Simulation summary

crystal	symmetry	functional	mean electron mass [m_e]
Ca₂SrO₃ (calcium strontium oxide)	P3̄m1	DFT (LDA)	0.52